When Nb_W in a sheet of ordered W0.5Mo0.5Te2 (1 in 6) is calculated with HSE06 (remark: doubtful: it includes the strain energy of another functional's geometry), the substitutional energy is -1.2 eV. We ran optB86b-vdW on As_Ni in beta1-trinickel silicide (1 in 24) (remark: doubtful: it includes the strain energy of another functional's geometry) and found that its substitutional energy is 1.9 eV. When Pb_Mg (12-fold site) in SrMg6Zn4 (P-6m2, no. 187) (1 in 18) is calculated with r2SCAN, the substitutional energy is 0.0 eV. When Hf substituting for Cu (site 1 of 2) in kesterite Cu2ZnGeS4 (I-4) (1 in 10) is calculated with AM05 (remark: doubtful: it includes the strain energy of another functional's geometry), the substitutional energy is -0.1 eV. When Re_Mn in MnFe4B2P (Fmmm, no. 69) (1 in 4) is calculated with PBEsol, the substitutional energy is 1.6 eV. When Nb substituting for Ti in TiMnFe4 (F-43m) (1 in 4) is calculated with MS-PBEl (remark: doubtful: it includes the strain energy of another functional's geometry), the substitutional energy is 0.2 eV. When Cl_Te in Cd3ZnS3Te (R3m, no. 160) (1 in 4) is calculated with vdW-DF-C09 (remark: doubtful: it includes the strain energy of another functional's geometry), the substitutional energy is -0.7 eV. When Co_Rh (5-fold site) in La2MnRh3Sb4 (C222, no. 21) (1 in 9) is calculated with r2SCAN, the substitutional energy is 1.0 eV. We ran SCAN on Mg_Ti (13-fold site) in ordered Zr0.5Ti1.5Ru (P4/mmm, no. 123) (1 in 12) (remark: doubtful: it includes the strain energy of another functional's geometry) and found that its substitutional energy is 0.8 eV. When Co_Nb in fergusonite yttrium niobate (1 in 4) is calculated with PBEsol, the substitutional energy is 9.0 eV. We ran mBEEF on Sn_Ga in GaAl3N3P (Cm, no. 8) (1 in 4) (remark: doubtful: it includes the strain energy of another functional's geometry) and found that its substitutional energy is 1.4 eV. When Na substituting for Mg (site 1 of 3) in Mg3CdZn2S6 (Cm) (1 in 9) is calculated with r2SCAN+D3(BJ), the substitutional energy is 2.9 eV.